crystal & symmetry & functional & remark & B/G ratio & longitudinal acoustic velocity [km/s] & transverse sound velocity [km/s] & average sound speed v$_{avg}$ [km/s] & T$_{Debye}$ [K] & κ$_{L}$,min [W m-1 K-1] \\
\hline
SrHf$_{15}$O$_{31}$ & P1 & r2SCAN meta-GGA & - & 2.29 & 5.72 & 3.01 & 3.36 & 437 & 1.2 \\
Mg$_{2}$Al$_{2}$Te$_{2}$Se$_{3}$ & P-3m1 & r2SCAN+rVV10 & - & 1.72 & 3.81 & 2.18 & 2.42 & 244 & 0.52 \\
Sc2CuAs2 & P63/mmc & r2SCAN meta-GGA & metallic, and in good metals electrons carry most of the heat & 1.76 & 5.67 & 3.22 & 3.58 & 406 & 0.98 \\
Mg$_{5}$CuAg$_{4}$ & P4/mmm & r2SCAN meta-GGA & metallic, and in good metals electrons carry most of the heat & 2.13 & 4.47 & 2.40 & 2.68 & 308 & 0.77 \\
BaHgO$_{2}$ & R-3m & r2SCAN meta-GGA & - & 4.83 & 3.21 & 1.29 & 1.46 & 151 & 0.39 \\
TaV$_{2}$MoO$_{6}$ & R3 & r2SCAN+U & - & 2.31 & 6.46 & 3.38 & 3.78 & 502 & 1.5 \\
BaNd2CuO5 & P4/mbm & r2SCAN meta-GGA & - & 2.04 & 5.56 & 3.03 & 3.38 & 411 & 1.1 \\
Ba2Ir2Sn2N & C2/m & r2SCAN meta-GGA & metallic, and in good metals electrons carry most of the heat & 2.35 & 3.26 & 1.70 & 1.90 & 191 & 0.42 \\
Zr$_{5}$C$_{4}$O & R-3m & r2SCAN meta-GGA & metallic, and in good metals electrons carry most of the heat & 1.42 & 7.97 & 4.80 & 5.31 & 673 & 1.8 \\
LaY$_{5}$Mg$_{6}$ & Cmmm & r2SCAN meta-GGA & metallic, and in good metals electrons carry most of the heat & 1.83 & 4.43 & 2.49 & 2.77 & 271 & 0.56 \\
AuCr$_{2}$Te$_{4}$ & Fd-3m & r2SCAN+rVV10 & metallic, and in good metals electrons carry most of the heat & 3.87 & 3.49 & 1.53 & 1.73 & 173 & 0.41 \\
Sc5HfSb6 & C2/m & r2SCAN+rVV10 & metallic, and in good metals electrons carry most of the heat & 1.70 & 4.69 & 2.69 & 2.99 & 305 & 0.66 \\
BaPtSi$_{2}$ & Pmmn & r2SCAN meta-GGA & metallic, and in good metals electrons carry most of the heat & 2.40 & 4.01 & 2.08 & 2.32 & 245 & 0.57 \\
Sc$_{4}$AlC$_{2}$Bi & P-6m2 & r2SCAN meta-GGA & metallic, and in good metals electrons carry most of the heat & 1.56 & 5.94 & 3.49 & 3.87 & 437 & 1.0 \\
Sc$_{4}$MgAu$_{5}$ & P4/mmm & r2SCAN meta-GGA & metallic, and in good metals electrons carry most of the heat & 2.68 & 3.93 & 1.96 & 2.20 & 245 & 0.61 \\
Mg$_{6}$AuGa$_{2}$ & P-62m & r2SCAN meta-GGA & metallic, and in good metals electrons carry most of the heat & 1.86 & 4.58 & 2.57 & 2.86 & 316 & 0.74 \\
PdUSe$_{3}$ & Pnma & r2SCAN meta-GGA & - & 2.48 & 3.53 & 1.81 & 2.02 & 213 & 0.50 \\
double perovskite NaCa$_{2}$IO$_{6}$ & - & r2SCAN meta-GGA & - & 1.71 & 6.07 & 3.48 & 3.87 & 494 & 1.3 \\
Ni$_{9}$GaSb$_{2}$ & P4/mmm & r2SCAN meta-GGA & metallic, and in good metals electrons carry most of the heat & 2.21 & 5.67 & 3.01 & 3.37 & 437 & 1.2 \\
Sc$_{2}$WRu$_{3}$ & P-3m1 & r2SCAN meta-GGA & metallic, and in good metals electrons carry most of the heat & 2.03 & 5.82 & 3.18 & 3.54 & 422 & 1.1 \\
Mg5PtIn & P4/mmm & r2SCAN meta-GGA & metallic, and in good metals electrons carry most of the heat & 1.75 & 4.55 & 2.59 & 2.88 & 311 & 0.71 \\
Sc$_{6}$RhIr$_{5}$ & Cmmm & r2SCAN meta-GGA & metallic, and in good metals electrons carry most of the heat & 2.39 & 4.95 & 2.57 & 2.87 & 335 & 0.86 \\
CrSb$_{3}$(PO$_{4}$)$_{6}$ & R3 & r2SCAN+U & - & 1.41 & 6.16 & 3.72 & 4.11 & 521 & 1.4 \\
La$_{5}$Ir$_{3}$In$_{2}$ & I2$_{1}$3 & r2SCAN meta-GGA & metallic, and in good metals electrons carry most of the heat & 4.18 & 3.17 & 1.35 & 1.53 & 152 & 0.37 \\